crystal; symmetry; theory; result
CoPt2Al4; R-3m, rhombohedral; GGA-PBEsol; compression modulus 170 GPa
orthorhombic perovskite scandium aluminate; -; Boltzmann equation in r2SCAN; "coherence fraction κC/(κP + κC) at 300 K from r2SCAN BTE calculations 5.52 %; ratio of κL in the most conductive direction to that in the least conductive at 300 K (Boltzmann transport, r²SCAN) 1.16; r2SCAN phonon thermal conductivity κph in the direction of poorest heat conduction at 300 K 10.87 W m-1 K-1; average relative linewidth ⟨Γ/ω⟩ at 300 K from the r2SCAN phonon Boltzmann equation 1.21 %; average lattice thermal conductivity at 300 K from the Boltzmann transport equation with r2SCAN 11.74 W m-1 K-1"
Cd2Si2AsP3; C2; AMSET without the carriers' screening of phonons (r2SCAN's bands fitted to HSE06's, with spin-orbit coupling); "relative contribution of polar optical phonons to hole scattering in the pure crystal at 600 K 93 %; thermoelectric power factor (PF) anisotropy ratio, best/worst axis, with hole doping optimized for the best axis (AMSET, T = 600 K) 2.2; (S²σ)_max for hole doping along the highest-PF axis (AMSET, T = 600 K) 33.6 μW/(cm K²); hole conductivity σp from AMSET (10¹⁹ holes/cm³, 600 K) 60 S/cm; hole mobility at p = 10¹⁹ cm⁻³ and 600 K (AMSET) 38 cm²/(V s)"
Hg2CdTe2S; Cmc2_1, orthorhombic; r2SCAN+rVV10; "Debye average elastic wave velocity (vm) 1.55 km/s; max. P-wave velocity VP over all directions 3.41 km/s; min. single-crystal sound speed (all directions) 1.24 km/s; longitudinal acoustic impedance of the polycrystalline aggregate 21.7 MRayl; amorphous limit of the lattice thermal conductivity at 300 K from the Cahill model 0.32 W m-1 K-1"
TiMoS3(1 0 -1) surface; P2_1/m, monoclinic; r²SCAN; electron work function 4.68 eV
ordered In0.2Ga0.8As; Imm2, orthorhombic; r2SCAN+rVV10; "volumetric mass density 5.42 g/cc; decomposition energy (negative if stable) 11 meV/atom; E_coh 3.42 eV atom⁻¹"
zinc polonide; F-43m, cubic; r²SCAN; "conduction-band density of states effective mass 0.01 m₀; hole density-of-states effective mass 1.44 m₀; smallest splitting between the lowest and next conduction bands near the conduction band minimum 4.36 eV; m*e along the lightest axis 0.02 m₀; electron effective mass in the heaviest direction 0.02 m₀; abs(Ec↑ − Ec↓) 0.00 eV"
ScV3O9; C2/c, monoclinic; Meep, on r2SCAN+U with the gap of HSE06; "WGP extinction ratio at 365 nm 0.0 dB; TM transmittance of the wire-grid polarizer at 365 nm 96 %"